## amorphous In-Zn mixed oxide with a molar In-to-Zn ratio of 1:3, In atom (bonded to 6 O; 3.83 Å from the defect) at an O vacancy holding two H (charge +2; as one H on metal and a hydroxyl; the missing O was bonded to 2 In and 2 Zn; nearest metals Zn at 1.8 Å, Zn at 2.3 Å, In at 2.5 Å, In at 2.6 Å and Zn at 2.8 Å)
r²SCAN results
remark: such values missed their lab check, which had only other elements; a learned potential made the glass
¹¹⁵In C_Q: -80 MHz
ηQ: 0.83

## diamond cubic silicon (space group #227), Ca interstitial defect (Ca_{i}), μ_tot(q = +2) = 0 μB, μ_tot(q = +1) = 1 μB
HSE results
(2+/+) double donor level above the valence band: 0.89 eV
(2+/+) double donor level below the conduction band: 0.25 eV

## Si–Ge bond cleavage in SiH2(OH)-GeH3 (a cluster model of SiGe) by OH⁻ in aqueous solution, explicit solvation by 3 further H2O, 1 mol dm⁻³ etchant, by an associative mechanism
LC-ωPBE-D3(BJ)/SMD//B3LYP-D4 results
remark: this method missed its lab check
relative Gibbs energy of the pre-reactive complex (25 °C, separated reactants as zero): -11.6 kJ mol⁻¹
Gibbs free energy of the first transition state (Si-O bond formation) relative to the separated reactants at 25 °C: 50.7 kJ mol⁻¹
Gibbs free energy of the first intermediate (adduct) relative to the separated reactants at 25 °C: 17.6 kJ mol⁻¹
Gibbs free energy change at 25 °C from the separated reactants to the second intermediate, with the bond broken and a new group bonded to the central atom: -9.8 kJ mol⁻¹
ΔG(separated reactants → H-transfer TS3) at 25 °C: -1.1 kJ mol⁻¹
Gibbs free energy of the product complex relative to the separated reactants at 25 °C: -83.8 kJ mol⁻¹

## silanol-terminated α-quartz SiO2(0001) slab (geminal SiOH: 9.7 nm⁻²), C atom (bonded to 3 H and C; one of 2 alike) of intact adsorbed AlMe2(OiPr), adsorbate coverage of 0.70 per nm²
PBEsol ΔSCF on r²SCAN+rVV10 geometries results
remark: not checked against measurements
C 1s binding energy shift relative to C bonded to 3 H and C in gas-phase AlMe2(OiPr): -0.51 eV

## amorphous InZnO_x with In/Zn = 5/1 (atomic ratio)
r²SCAN results
remark: a learned potential made the glass
average QTAIM (Bader) atomic charge of In: 1.92 e
average QTAIM (Bader) atomic charge of Zn: 1.30 e
average QTAIM (Bader) atomic charge of O: -1.28 e

## sublimation Nb2(C6H7P)4Cl8(s) → Nb2(C6H7P)4Cl8(g) (C6H7P has SMILES Pc1ccccc1), molecular crystal, orthorhombic, Pbca, Z = 4
rev-vdW-DF2 results
remark: this method missed its lab check on differences between like compounds; this functional's sublimation energies depend on the pseudopotentials
vibrationless sublimation energy Δ_subE at 0 K: 255.6 kJ mol⁻¹
sublimation enthalpy at 298 K, estimated as the static lattice energy magnitude minus 2RT: 250.6 kJ mol⁻¹
negative of the intermolecular lattice energy: 267.2 kJ mol⁻¹
energy of the gas-phase optimised molecule relative to the isolated molecule in its crystal conformation: -11.6 kJ mol⁻¹

## adsorbed RuO4 on Ru(0001) with preadsorbed NH at 5.9 per nm², in-plane cell area 1.02 nm²
r²SCAN+rVV10//rev-vdW-DF2 results
remark: the same calculation in rev-vdW-DF2 missed its lab check on clean surfaces; an adsorbed state may be short-lived; it may split as it lands; a ligand has nearly left the adsorbed molecule
shift in adsorption energy vs. the clean surface (positive if weaker): 0.68 eV

## bare Rh(111), F atom (in F5Mo; bonded to Mo, and to Rh of the surface; F-Mo 2.04 Å, F-surface Rh 2.23 Å; one of 2 alike) of the adsorbed product of the step MoF6 → MoF5* + F*, coverage 1.01 per nm²
r²SCAN ΔSCF on r²SCAN+rVV10 geometries results
remark: its lab check passed, but had no case like this; the product may have lower forms
F 1s binding energy (referenced to the Fermi level, calibrated to one measured line): 683.18 eV